Task: estimate the r2SCAN result for the (11-20) face of AcNaTe2 (space group R-3m) (7.1 Å film).
Answer: CBM depth below vacuum 2.77 eV

Q: What does HSE06 give for the (010) face of Cu2SiSe3 (space group Cc) (11.6 Å film)?
A: The CBM depth below vacuum is 4.72 eV.

Task: estimate the HSE06 result for the (010) face of SnPb3Se4 (space group C2/m) (8.6 Å film).
Answer: CBM depth below vacuum 3.36 eV

Q: What does HSEsol give for the (010) face of InVF3 (space group C2/m) (8.0 Å film)?
A: The CBM depth below vacuum is 3.70 eV.

Q: What does PBEsol give for the (100) face of BaBF5 (space group Pmn2_1) (7.4 Å film)?
A: The CBM depth below vacuum is 1.59 eV.

Task: estimate the r2SCAN result for the (100) face of SnZnCs2Te4 (space group I-42m) (13.5 Å film).
Answer: CBM depth below vacuum 3.85 eV

Task: estimate the PBEsol+D3(BJ) result for the (110) face of HgMgS2 (space group Pmc2_1) (10.6 Å film).
Answer: CBM depth below vacuum 4.41 eV

Q: What does HISS give for the (100) face of BaS3 (space group Aea2) (10.3 Å film)?
A: The CBM depth below vacuum is 2.59 eV.

Task: estimate the vdW-DF result for the (101) face of Li6S2Se (space group I4/mmm) (7.9 Å film).
Answer: CBM depth below vacuum 1.43 eV

Q: What does PBEsol give for the (11-20) face of ZnHgMg2S4 (space group P3m1) (9.9 Å film)?
A: The CBM depth below vacuum is 4.06 eV.

Task: estimate the r2SCAN+D3(BJ)-ATM result for the (010) face of Al2Ga3PAs4 (space group Cm) (4.0 Å film).
Answer: CBM depth below vacuum 3.61 eV

Task: estimate the PBE0@PBE result for the (001) face of rocksalt AgCl (13.6 Å film).
Answer: CBM depth below vacuum 3.78 eV
Measurements on AgCl (Fm-3m) find an electron affinity of 3 eV.

Q: What does rev-vdW-DF2 give for a two-dimensional structure of AlCl3 (space group R-3) (3 layers)?
A: The CBM depth below vacuum is 2.54 eV.

Task: estimate the HSE06 result for the (001) surface of BiInO3 (space group Pnma) (8.4 Å film).
Answer: CBM depth below vacuum 2.39 eV

Task: estimate the r2SCAN result for the (11-20) face of Ni2TiHfSi2 (space group R3m) (9.9 Å film).
Answer: CBM depth below vacuum 4.08 eV

Q: What does r2SCAN+D4 give for a sheet of Bi2Se2Te (remark: doubtful)?
A: The CBM depth below vacuum is 4.43 eV.